Calculated properties

Within r2SCAN, the (110) surface of MgBa8 [I4/mmm, #139] (10.1 Å film) is found to have a surface energy of 0.36 J/m2.
The (10-10) surface of NiMg [P6_3/mmc, #194] (4.3 Å film) was studied in HSE06 (remark: doubtful: it includes the strain energy of another functional's geometry), where its surface energy equals 1.37 J/m2.
Within HSE06, the (110) surface of Mo4W3Nb4 [C2/m, #12] (13.3 Å film) (remark: doubtful: it includes the strain energy of another functional's geometry) is found to have a surface energy of 3.27 J/m2.
The (100) surface of La3Si2C2 [I4/mmm, #139] (9.5 Å film) was studied in r2SCAN, where its surface energy equals 1.26 J/m2.
The (101) surface of BiAu3Mg2 [P4/mmm, #123] (15.8 Å film) was studied in r2SCAN+SOC (remark: doubtful: it includes the strain energy of another functional's geometry), where its surface energy equals 0.84 J/m2.
Within vdW-DF-cx, the (010) surface of beta-NaFeO2-type zinc germanium nitride (9.6 Å film) (remark: doubtful: it includes the strain energy of another functional's geometry) is found to have a surface energy of 2.04 J/m2.
Within MACE-MPA-0+D3(BJ) (machine-learned potential), the (100) surface of Al4InP2As3 [Imm2, #44] (8.0 Å film) is found to have a surface energy of 0.87 J/m2.
Within HSE06, the (11-20) surface of TaFeGe [P63mc] (8.1 Å film) (remark: doubtful: it includes the strain energy of another functional's geometry) is found to have a surface energy of 1.62 J/m2.
The (100) surface of InCuAu3 [Pmmn, #59] (8.3 Å film) was studied in MS-B86bl (remark: doubtful: it includes the strain energy of another functional's geometry), where its surface energy equals 0.80 J/m2.
Within HSE06, the (001) surface of Zr2O [P4_2/mnm, #136] (6.5 Å film) (remark: doubtful: it includes the strain energy of another functional's geometry) is found to have a surface energy of 1.84 J/m2.
The (100) surface of lanthanum vanadite [Pnma, #62] (11.0 Å film) was studied in PBEsol (remark: not the ground state), where its surface energy equals 1.30 J/m2.
The (001) surface of BaAuGa [P213] (10.4 Å film) was studied in PET-OMAD-S (machine-learned potential), where its surface energy equals 0.66 J/m2.
The (11-20) surface of Ga2Ir2ScMg [P-3m1, #164] (6.5 Å film) was studied in HSE06 (remark: doubtful: it includes the strain energy of another functional's geometry), where its surface energy equals 1.71 J/m2.
The (100) surface of AlZnCa6 [I4/mmm, #139] (7.9 Å film) was studied in r2SCAN+rVV10 (remark: doubtful: it includes the strain energy of another functional's geometry), where its surface energy equals 0.67 J/m2.
Within PET-OMat-S (machine-learned potential), the (10-10) surface of CoMn5 [P-62m, #189] (11.1 Å film) is found to have a surface energy of 2.70 J/m2.
Within PET-OMAD-S (machine-learned potential), the (11-20) surface of Al3Ag4 [R3m, #160] (4.4 Å film) is found to have a surface energy of 1.18 J/m2.